Formula & System & Theory & Remark & Result \\
\hline
low-density amorphous SiO2 & one CO molecule, at rest in the lowest-energy site of one cell, centered 3.28 Å from the nearest atom of the pristine glass, shortest contact C–O 3.23 Å & r²SCAN+rVV10 & the glass is a bond-switching model & harmonic wavenumber ν̃ of the highest-frequency guest mode in a rigid glass matrix 2190 cm-1; 2nd highest harmonic vibrational wavenumber of the guest in the rigid glass 120 cm-1; rigid-host harmonic frequency ω of guest mode 3 (in descending order of frequency) 90 cm-1; 4th highest harmonic vibrational wavenumber of the guest in the rigid glass 60 cm-1; 5th highest harmonic vibrational wavenumber of the guest in the rigid glass 60 cm-1; 6th highest harmonic vibrational wavenumber of the guest in the rigid glass 30 cm-1 \\
Si4O5N2 (amorphous) & one He atom, at rest in the lowest-energy site of one cell, centered 2.86 Å from the nearest atom of the pristine glass, shortest contact He–O 2.87 Å & r²SCAN+rVV10 & a learned potential made the glass & harmonic wavenumber ν̃ of the highest-frequency guest mode in a rigid glass matrix 150 cm-1; 2nd highest harmonic vibrational wavenumber of the guest in the rigid glass 110 cm-1; rigid-host harmonic frequency ω of guest mode 3 (in descending order of frequency) 70 cm-1 \\
Si3N4 (amorphous) & one Ne atom, at rest in the lowest-energy site of one cell, centered 2.35 Å from the nearest atom of the pristine glass, shortest contact Ne–N 2.45 Å & r²SCAN+rVV10 & a learned potential made the glass & harmonic wavenumber ν̃ of the highest-frequency guest mode in a rigid glass matrix 290 cm-1; 2nd highest harmonic vibrational wavenumber of the guest in the rigid glass 210 cm-1; rigid-host harmonic frequency ω of guest mode 3 (in descending order of frequency) 150 cm-1 \\
amorphous silicon oxycarbide with 9% C and no H (modelled as Si42C10O64) & one H2O molecule, at one cell's bottleneck, in a ring of 7 Si and 7 O atoms, centred 2.28 Å from the nearest atom of the undisturbed glass, closest contact H to O 1.88 Å, at the transition state & r²SCAN+rVV10 & the glass is a bond-switching model; for the intact gas, which may also react with the glass & 7th highest harmonic vibrational wavenumber of the guest in the rigid glass 320 cm-1; 8th highest harmonic vibrational wavenumber of the guest in the rigid glass 240 cm-1 \\
porous organosilicate glass (SiCOH) with two methyl groups to three Si (modelled as Si27C18O45H54) & one Xe atom, at one cell's lowest site, centred 2.48 Å from the nearest atom of the undisturbed glass, closest contact Xe to H 3.18 Å, at rest & r²SCAN+rVV10 & the glass is a bond-switching model & harmonic wavenumber ν̃ of the highest-frequency guest mode in a rigid glass matrix 40 cm-1; 2nd highest harmonic vibrational wavenumber of the guest in the rigid glass 30 cm-1; rigid-host harmonic frequency ω of guest mode 3 (in descending order of frequency) 30 cm-1 \\
a-SiC:H (42 at.% H, Si40C44H60) & one Kr atom, at rest in the lowest-energy site of one cell, centered 2.23 Å from the nearest atom of the pristine glass, shortest contact Kr–H 2.48 Å & r²SCAN+rVV10 & the glass is a bond-switching model & harmonic wavenumber ν̃ of the highest-frequency guest mode in a rigid glass matrix 130 cm-1; 2nd highest harmonic vibrational wavenumber of the guest in the rigid glass 80 cm-1; rigid-host harmonic frequency ω of guest mode 3 (in descending order of frequency) 70 cm-1 \\
amorphous SiN:H containing 20 at.% hydrogen (modeled as Si44N62H26) & one CO molecule, at rest in the lowest-energy site of one cell, centered 2.99 Å from the nearest atom of the pristine glass, shortest contact C–H 2.55 Å & r²SCAN+rVV10 & the glass is a bond-switching model; for the intact gas, which may also react with the glass & harmonic wavenumber ν̃ of the highest-frequency guest mode in a rigid glass matrix 2180 cm-1; 2nd highest harmonic vibrational wavenumber of the guest in the rigid glass 150 cm-1; rigid-host harmonic frequency ω of guest mode 3 (in descending order of frequency) 110 cm-1; 4th highest harmonic vibrational wavenumber of the guest in the rigid glass 60 cm-1; 5th highest harmonic vibrational wavenumber of the guest in the rigid glass 50 cm-1; 6th highest harmonic vibrational wavenumber of the guest in the rigid glass 40 cm-1 \\
amorphous Si2N2O & one Kr atom, at one cell's lowest site, centred 3.21 Å from the nearest atom of the undisturbed glass, closest contact Kr to O 3.26 Å, at rest & r²SCAN+rVV10 & a learned potential made the glass & harmonic wavenumber ν̃ of the highest-frequency guest mode in a rigid glass matrix 90 cm-1; 2nd highest harmonic vibrational wavenumber of the guest in the rigid glass 60 cm-1; rigid-host harmonic frequency ω of guest mode 3 (in descending order of frequency) 40 cm-1 \\
hydrogenated amorphous carbon (a-C:H) with 36% H (modelled as C96H54) & one NH3 molecule, at one cell's bottleneck, in a ring of 26 C atoms, centred 1.48 Å from the nearest atom of the undisturbed glass, closest contact N to H 1.78 Å, at the transition state & r²SCAN+rVV10 & the glass is a bond-switching model; for the intact gas, which may also react with the glass & 7th highest harmonic vibrational wavenumber of the guest in the rigid glass 610 cm-1; 8th highest harmonic vibrational wavenumber of the guest in the rigid glass 530 cm-1; 9th highest harmonic vibrational wavenumber of the guest in the rigid glass 520 cm-1; 10th highest harmonic vibrational wavenumber of the guest in the rigid glass 450 cm-1; 11th highest harmonic vibrational wavenumber of the guest in the rigid glass 310 cm-1 \\
B/P co-doped amorphous silica (3 B and 2 P per 14 Si, Si28B6P4O75 supercell) & one H2 molecule, at rest in the lowest-energy site of one cell, centered 2.75 Å from the nearest atom of the pristine glass, shortest contact H–O 2.51 Å & r²SCAN+rVV10 & the glass is a bond-switching model & harmonic wavenumber ν̃ of the highest-frequency guest mode in a rigid glass matrix 4310 cm-1; 2nd highest harmonic vibrational wavenumber of the guest in the rigid glass 420 cm-1; rigid-host harmonic frequency ω of guest mode 3 (in descending order of frequency) 320 cm-1; 4th highest harmonic vibrational wavenumber of the guest in the rigid glass 310 cm-1; 5th highest harmonic vibrational wavenumber of the guest in the rigid glass 170 cm-1 \\
phosphosilicate glass with one P to eight Si (modelled as Si32P4O74) & one triplet O2 molecule, at one cell's lowest site, centred 3.09 Å from the nearest atom of the undisturbed glass, closest contact O to O 3.09 Å, at rest & r²SCAN+rVV10 & the glass is a bond-switching model; the search can miss sites where the gas takes an electron or reacts & harmonic wavenumber ν̃ of the highest-frequency guest mode in a rigid glass matrix 1630 cm-1; 2nd highest harmonic vibrational wavenumber of the guest in the rigid glass 80 cm-1; rigid-host harmonic frequency ω of guest mode 3 (in descending order of frequency) 80 cm-1; 4th highest harmonic vibrational wavenumber of the guest in the rigid glass 70 cm-1; 5th highest harmonic vibrational wavenumber of the guest in the rigid glass 70 cm-1; 6th highest harmonic vibrational wavenumber of the guest in the rigid glass 40 cm-1 \\
low-k organosilicate glass (SiCOH) with a 1:3 CH3:Si ratio (Si30C10O55H30 supercell) & one CO2 molecule, at rest in the lowest-energy site of one cell, centered 2.32 Å from the nearest atom of the pristine glass, shortest contact O–H 2.48 Å & r²SCAN+rVV10 & the glass is a bond-switching model & harmonic wavenumber ν̃ of the highest-frequency guest mode in a rigid glass matrix 2410 cm-1; 2nd highest harmonic vibrational wavenumber of the guest in the rigid glass 1350 cm-1; rigid-host harmonic frequency ω of guest mode 3 (in descending order of frequency) 630 cm-1; 4th highest harmonic vibrational wavenumber of the guest in the rigid glass 630 cm-1; 5th highest harmonic vibrational wavenumber of the guest in the rigid glass 150 cm-1; 6th highest harmonic vibrational wavenumber of the guest in the rigid glass 120 cm-1 \\
amorphous SiOₓ with x = 1.5 (modelled as Si44O66) & one H2O molecule, at one cell's lowest site, centred 2.77 Å from the nearest atom of the undisturbed glass, closest contact H to O 1.92 Å, at rest & r²SCAN+rVV10 & the glass is a bond-switching model & 7th highest harmonic vibrational wavenumber of the guest in the rigid glass 190 cm-1; 8th highest harmonic vibrational wavenumber of the guest in the rigid glass 120 cm-1; 9th highest harmonic vibrational wavenumber of the guest in the rigid glass 80 cm-1 \\
organosilicate glass (SiCOH) with one methyl group to each Si (modelled as Si22C22O33H66) & one H2O molecule, at one cell's bottleneck, centred 1.9 Å from the nearest atom of the undisturbed glass, closest contact H to H 1.97 Å, at the transition state & r²SCAN+rVV10 & the glass is a bond-switching model; a lower path may be missing & 7th highest harmonic vibrational wavenumber of the guest in the rigid glass 160 cm-1; 8th highest harmonic vibrational wavenumber of the guest in the rigid glass 120 cm-1 \\
amorphous fluorinated silicon oxide (SiOF) with 7 at.% fluorine (simulation cell Si36F8O68) & one He atom, at rest in the lowest-energy site of one cell, centered 3.01 Å from the nearest atom of the pristine glass, shortest contact He–F 3.01 Å & r²SCAN+rVV10 & the glass is a bond-switching model & harmonic wavenumber ν̃ of the highest-frequency guest mode in a rigid glass matrix 90 cm-1 \\
a-SiCN:H (21 at.% H, Si46N32C26H28) & one He atom, transition state of the bottleneck hop in one glass model, through a ring of 6 Si, 4 C and 2 N, centred 1.35 Å from the closest atom of the undistorted host, tightest contact 1.80 Å from guest He to host H & r²SCAN+rVV10 & the glass is a bond-switching model & harmonic wavenumber ν̃ of the highest-frequency guest mode in a rigid glass matrix 740 cm-1; 2nd highest harmonic vibrational wavenumber of the guest in the rigid glass 520 cm-1 \\
amorphous Sc2O3 & one H2O molecule, at one cell's lowest site, centred 1.94 Å from the nearest atom of the undisturbed glass, closest contact H to O 1.34 Å, at rest & r²SCAN+rVV10 & a learned potential made the glass; for the intact gas, which may also react with the glass & 7th highest harmonic vibrational wavenumber of the guest in the rigid glass 480 cm-1; 8th highest harmonic vibrational wavenumber of the guest in the rigid glass 340 cm-1; 9th highest harmonic vibrational wavenumber of the guest in the rigid glass 230 cm-1 \\
amorphous hydrogenated silicon with 10 at.% hydrogen content (simulated as H12Si108) & one CH4 molecule, site of lowest insertion energy in one supercell, nearest atom of the unperturbed glass 2.09 Å from its center, tightest contact H–H 2.06 Å, thermal motion neglected & r²SCAN+rVV10 & a learned potential made the glass & harmonic wavenumber ν̃ of the highest-frequency guest mode in a rigid glass matrix 3140 cm-1; 2nd highest harmonic vibrational wavenumber of the guest in the rigid glass 3140 cm-1; rigid-host harmonic frequency ω of guest mode 3 (in descending order of frequency) 3120 cm-1; 4th highest harmonic vibrational wavenumber of the guest in the rigid glass 3000 cm-1; 5th highest harmonic vibrational wavenumber of the guest in the rigid glass 1520 cm-1; 6th highest harmonic vibrational wavenumber of the guest in the rigid glass 1510 cm-1 \\
a-SiCN:H (39 at.% H, Si36N22C28H54) & one Ar atom, at rest in the lowest-energy site of one cell, centered 2.94 Å from the nearest atom of the pristine glass, shortest contact Ar–H 2.95 Å & r²SCAN+rVV10 & the glass is a bond-switching model & harmonic wavenumber ν̃ of the highest-frequency guest mode in a rigid glass matrix 50 cm-1; 2nd highest harmonic vibrational wavenumber of the guest in the rigid glass 40 cm-1 \\
amorphous SiBCN with 8% H (modelled as Si28B24N54C8H10) & one NH3 molecule, at one cell's bottleneck, centred 1.35 Å from the nearest atom of the undisturbed glass, closest contact N to H 1.63 Å, at the transition state & r²SCAN+rVV10 & the glass is a bond-switching model; for the intact gas, which may also react with the glass; the gas only turns or shifts at the saddle; the barrier is only a lower bound for its path; a lower path may be missing & 7th highest harmonic vibrational wavenumber of the guest in the rigid glass 690 cm-1; 8th highest harmonic vibrational wavenumber of the guest in the rigid glass 510 cm-1; 9th highest harmonic vibrational wavenumber of the guest in the rigid glass 440 cm-1; 10th highest harmonic vibrational wavenumber of the guest in the rigid glass 290 cm-1; 11th highest harmonic vibrational wavenumber of the guest in the rigid glass 190 cm-1 \\
amorphous SiO2 with one OH group per six Si atoms (Si36O75H6 model) & one N2 molecule, transition-state structure in one cell's limiting constriction, whose centre lies 2.33 Å from the nearest atom of the undistorted network, shortest contact 2.66 Å from guest N to host O & r²SCAN+rVV10 & the glass is a bond-switching model & harmonic wavenumber ν̃ of the highest-frequency guest mode in a rigid glass matrix 2480 cm-1; 2nd highest harmonic vibrational wavenumber of the guest in the rigid glass 240 cm-1; rigid-host harmonic frequency ω of guest mode 3 (in descending order of frequency) 200 cm-1; 4th highest harmonic vibrational wavenumber of the guest in the rigid glass 150 cm-1; 5th highest harmonic vibrational wavenumber of the guest in the rigid glass 120 cm-1 \\
GeS2 (amorphous) & one He atom, at rest in the lowest-energy site of one cell, centered 3.29 Å from the nearest atom of the pristine glass, shortest contact He–S 3.29 Å & r²SCAN+rVV10 & a learned potential made the glass & harmonic wavenumber ν̃ of the highest-frequency guest mode in a rigid glass matrix 120 cm-1; 2nd highest harmonic vibrational wavenumber of the guest in the rigid glass 70 cm-1 \\
Y2O3 (amorphous) & one H2O molecule, at rest in the lowest-energy site of one cell, centered 2.45 Å from the nearest atom of the pristine glass, shortest contact H–O 1.54 Å & r²SCAN+rVV10 & a learned potential made the glass; for the intact gas, which may also react with the glass & harmonic wavenumber ν̃ of the highest-frequency guest mode in a rigid glass matrix 2850 cm-1; 2nd highest harmonic vibrational wavenumber of the guest in the rigid glass 2420 cm-1; rigid-host harmonic frequency ω of guest mode 3 (in descending order of frequency) 1590 cm-1; 4th highest harmonic vibrational wavenumber of the guest in the rigid glass 1120 cm-1; 5th highest harmonic vibrational wavenumber of the guest in the rigid glass 1050 cm-1; 6th highest harmonic vibrational wavenumber of the guest in the rigid glass 870 cm-1 \\
sp²-bonded amorphous BN & one Cl2 molecule, at rest in the lowest-energy site of one cell, centered 2.63 Å from the nearest atom of the pristine glass, shortest contact Cl–N 2.40 Å & r²SCAN+rVV10 & the glass is a bond-switching model; for the intact gas, which may also react with the glass & harmonic wavenumber ν̃ of the highest-frequency guest mode in a rigid glass matrix 400 cm-1; 2nd highest harmonic vibrational wavenumber of the guest in the rigid glass 240 cm-1; rigid-host harmonic frequency ω of guest mode 3 (in descending order of frequency) 190 cm-1; 4th highest harmonic vibrational wavenumber of the guest in the rigid glass 150 cm-1; 5th highest harmonic vibrational wavenumber of the guest in the rigid glass 120 cm-1; 6th highest harmonic vibrational wavenumber of the guest in the rigid glass 90 cm-1 \\